Computed values

[PBEsol] Zr3SiO (Cmcm), (100) surface, 3.5 Å film: E_surf = 1.94 J/m2
[HSE06] orthorhombic lanthanum orthotantalate (Cmc21), Au_Ta defect, 1/4 substitution: cell length a = 3.907 Å, cell length b = 14.66 Å, unit cell dimension c = 5.612 Å, doped-site bond distance d_avg, averaged over the 6 nearest neighbours = 1.986 Å, relative change in volume per atom = -2.244 %
[LDA] monoclinic ordered MoS0.5Se1.5 (Pm) (remark: doubtful: it includes the strain energy of another functional's geometry): formation energy = -0.67 eV/atom
[r2SCAN] Mn3Fe4 (I4mm) (remark: doubtful): near-Fermi-level density of states (DOS, window half-width ≈ 0.2 eV) = 0.902 states/eV per atom, spin polarisation of the electronic states near the Fermi level = -16.07 %, largest atomic spin magnetic moment = 2.845 μB
[SOGGA11] rhombohedral GST-124 (R3m), Cd_Sb defect (site 1 of 2), 1/8 substitution (remark: doubtful: it includes the strain energy of another functional's geometry): substitution energy E_sub = -0.67 eV
[HISS] trigonal Zr3Ir2RhAl3 (P31m), Al_Zr^{×} defect, 27 atoms/cell: near-Fermi-level density of states (DOS, window half-width ≈ 0.4 eV) = 0.409 states/eV per atom
[LDA] monoclinic ordered GeS0.375Se0.5Te0.125 (Pm), V_S^{×} defect (site 2 of 3), pure-element reservoirs, 32-atom supercell (remark: doubtful: it includes the strain energy of another functional's geometry): formation energy = 2.50 eV
[r²SCAN+SOC] hexagonal Y2AuCuSi2 (P-6m2), (11-20) slab, film 4.2 angstroms in thickness: electron affinity χ = 3.74 eV
[HSE06] PdSe2, (11-20) film, about 8 Å thick, with Sn for the outermost Pd: near-Fermi-level density of states (DOS, window half-width ≈ 0.2 eV) = 0.156 states/eV per atom
[PBEsol] Ir5Co (P-62m) (remark: not the ground state): lowest ω_opt(Γ) (< 0 if imaginary) = 127.1 1/cm
[PBEsol] tetragonal Fe5AlSi4 (P4/mmm): cell length a = 2.745 Å, unit cell dimension c = 13.79 Å, density ρ = 6.692 g/cc, mean nearest-neighbour distance = 2.350 Å, minimum distance between any two atoms = 2.314 Å
[r²SCAN+D3(BJ)] hexagonal La2RhPtP2 (P-6m2), (11-20) slab, film 8.3 angstroms in thickness: E_surf = 1.65 J/m2
[MN15] Mg2CdSe2Te (Cm): theoretical largest gap near E_F = 3.931 eV, theoretical ε(lowest unoccupied) − ε(highest occupied) = 3.931 eV
[HSE06] monoclinic strontium iron niobate (P21/c), V_Sr^{×} defect, 40 atoms/cell (remark: not the ground state; doubtful): theoretical largest gap near E_F = 1.595 eV, M_tot per cell = 18 μB, largest atomic spin magnetic moment = 4.003 μB; vs observed: undoped Sr2FeNbO6 (cubic double perovskite, Fm-3m): band gap 2.06 eV
[HSE06] tetragonal ScAgTe2 (P-421m), (101) slab, film 15.1 angstroms in thickness: theoretical band gap = 1.36 eV
[SG4] Mg5Ag4Cu (P4/mmm), (110) surface, 9.1 Å film: near-Fermi-level density of states (DOS, window half-width ≈ 0.2 eV) = 0.406 states/eV per atom
[MACE-MPA-0 (machine-learned potential)] In5Cl3I2 (C2/m), (100) surface, 6.3 Å film: E_surf = 0.07 J/m2
[PET-MAD-S 1.6 (machine-learned potential)] CaMg2S3 (P-3m1), (11-20) surface, 9.4 Å film: E_surf = 1.02 J/m2
[r2SCAN] NiTa2S6, V_S^{×} defect (next to 1 Ni) in a sheet, pure-element reservoirs, 27-atom supercell: formation energy = 2.38 eV
[r2SCAN] tetragonal Zr2AgIn (I4/mmm), Zr_In^{×} defect, pure-element reservoirs, 32-atom supercell: formation energy = 1.46 eV
[PBEsol] MnPdTe4, (010)-oriented slab, thickness ≈ 8 Å, indexed as {11-20} in the underlying hexagonal cell, Fe substituted for the outermost Mn: near-Fermi-level density of states (DOS, window half-width ≈ 0.2 eV) = 0.697 states/eV per atom, spin polarisation of the electronic states near the Fermi level = -15.90 %, largest atomic spin magnetic moment = 2.693 μB
[TM] hexagonal KYO2 (P63/mmc), (11-20) slab, film 6.9 angstroms in thickness (remark: doubtful: it includes the strain energy of another functional's geometry): E_surf = 1.20 J/m2
[PBEsol] orthorhombic TiRh6Al5 (Cmmm), V_Rh^{×} defect (next to 7 Al and 1 Ti), pure-element reservoirs, 36-atom supercell: formation energy = 1.88 eV
[r2SCAN] double perovskite strontium aluminum tantalate, Ga_Ta defect, 1/4 substitution: largest atomic spin magnetic moment = 0.194 μB